Computed values

With DFT (r2SCAN), we obtain for the 18 Ga atoms in amorphous InGaZnO_x (In/Ga/Zn molar ratio 1/1/2) (defect-free, melt-quenched sample 6) (remark: not checked against measurements; a learned potential made the glass) an initial-state σ(ΔEB) of Ga 1s across atoms of 0.32 eV, a minimum initial-state Ga 1s binding energy shift relative to the mean of -0.49 eV and a ΔBE_max(Ga 1s) (initial-state approximation, referenced to the site average) of 0.80 eV.
With DFT (r2SCAN), we obtain for the 16 Ga atoms in amorphous InGaZnO_x (In/Ga/Zn molar ratio 4/2/3) (defect-free, melt-quenched sample 4) (remark: not checked against measurements; a learned potential made the glass) an initial-state σ(ΔEB) of Ga 1s across atoms of 0.22 eV, a minimum initial-state Ga 1s binding energy shift relative to the mean of -0.36 eV and a ΔBE_max(Ga 1s) (initial-state approximation, referenced to the site average) of 0.35 eV.
Calculations on the 24 Ga atoms in InGaZnO4 in the amorphous state (defect-free, melt-quenched sample 1) with DFT (r2SCAN) (remark: not checked against measurements; a learned potential made the glass) yield an initial-state σ(ΔEB) of Ga 1s across atoms of 0.20 eV, a minimum initial-state Ga 1s binding energy shift relative to the mean of -0.43 eV and a ΔBE_max(Ga 1s) (initial-state approximation, referenced to the site average) of 0.43 eV.
Calculations on the 36 Ga atoms in amorphous In-Ga oxide (In:Ga = 1:1) (defect-free, quenched sample 1) with DFT (r2SCAN) (remark: not checked against measurements; a learned potential made the glass) yield an initial-state σ(ΔEB) of Ga 1s across atoms of 0.23 eV, a minimum initial-state Ga 1s binding energy shift relative to the mean of -0.48 eV and a ΔBE_max(Ga 1s) (initial-state approximation, referenced to the site average) of 0.44 eV.
Calculations on the 12 Ga atoms in amorphous InGaZnO_x (In/Ga/Zn molar ratio 4/1/1) (defect-free, melt-quenched sample 3) with DFT (r2SCAN) (remark: not checked against measurements; a learned potential made the glass) yield an initial-state σ(ΔEB) of Ga 1s across atoms of 0.13 eV, a minimum initial-state Ga 1s binding energy shift relative to the mean of -0.19 eV and a ΔBE_max(Ga 1s) (initial-state approximation, referenced to the site average) of 0.25 eV.
With DFT (r2SCAN), we obtain for the 18 Ga atoms in amorphous InGaZnO_x (In/Ga/Zn molar ratio 2/1/1) (defect-free, melt-quenched sample 3) (remark: not checked against measurements; a learned potential made the glass) an initial-state σ(ΔEB) of Ga 1s across atoms of 0.24 eV, a minimum initial-state Ga 1s binding energy shift relative to the mean of -0.39 eV and a ΔBE_max(Ga 1s) (initial-state approximation, referenced to the site average) of 0.47 eV.
Calculations on the 48 Ga atoms in amorphous gallium-zinc oxide (2:1 Ga:Zn) (defect-free, melt-quenched sample 1) with DFT (r2SCAN) (remark: not checked against measurements; a learned potential made the glass) yield an initial-state σ(ΔEB) of Ga 1s across atoms of 0.27 eV, a minimum initial-state Ga 1s binding energy shift relative to the mean of -0.50 eV and a ΔBE_max(Ga 1s) (initial-state approximation, referenced to the site average) of 0.75 eV.